| crystal | space group | system | measured | method | result |
|---|---|---|---|---|---|
| pyrite-type magnesium peroxide | - | - | formation enthalpy = -148.9 kcal/mol (298 K) | HSEsol | E_form -1.81 eV/atom |
| Ta5WSe3 | Pmmn | - | - | r²SCAN | ρ_calc 12.64 g/cm3; E_compound − E_competing phases 70 meV per atom; cohesive energy of the solid 6.62 eV/atom; DOS at E_F 0.75 per eV per atom |
| tetragonal Ce4BiN2Te | P4mm | - | - | GGA-PBE | ρ_calc 7.62 g/cm3; E_compound − E_competing phases 40 meV per atom; cohesive energy of the solid 5.37 eV/atom; DOS at E_F 3.07 per eV per atom |
| LuBi3O4Se2 | Cm | - | - | r2SCAN+rVV10 | average volume per atom 17.8 Å3/atom |
| Ca3LuSi6 | Amm2 | - | - | r²SCAN | ρ_calc 3.70 g/cm3; cohesive energy of the solid 4.36 eV/atom; DOS at E_F 0.34 per eV per atom |
| tetragonal Ta5Os2Al | I4/mmm | - | - | GGA-PBE | average volume per atom 16.7 Å3/atom |
| triclinic Pd3BrCl5 | P1 | - | - | r2SCAN+rVV10 | ρ_calc 4.57 g/cm3; E_compound − E_competing phases 29 meV per atom; cohesive energy of the solid 3.01 eV/atom |
| Hg3AsSe4I | P63mc | - | - | r2SCAN+D4 | E_form -0.26 eV/atom |
| monoclinic lithium gadolinium tungstate (LiGdW2O8) | P2/c | - | - | r2SCAN+U | ρ_calc 7.77 g/cm3; E_compound − E_competing phases -18 meV per atom |
| cubic Cs2TlFeCl6 | Fm-3m | - | - | r2SCAN+rVV10 | average volume per atom 30.6 Å3/atom |
| tetragonal VNi3 | I4/mmm | - | - | r²SCAN | E_form -0.20 eV/atom |
| triclinic CrHf(BO3)2 | P-1 | - | - | GGA-PBE | E_form -2.47 eV/atom |
| hexagonal WReB | P-62m | spin-restricted | - | GGA-PBE | E_form -0.17 eV/atom |
| hexagonal NaSnAs | P63mc | - | - | r²SCAN | average volume per atom 27.3 Å3/atom |
| cubic gallium monochloride (GaCl) | Fm-3m | - | - | GGA-PBE | ρ_calc 3.08 g/cm3; E_compound − E_competing phases 90 meV per atom; cohesive energy of the solid 2.74 eV/atom |
| tetragonal LaOSe | I4/mmm | - | - | GGA-PBE | E_form -2.56 eV/atom |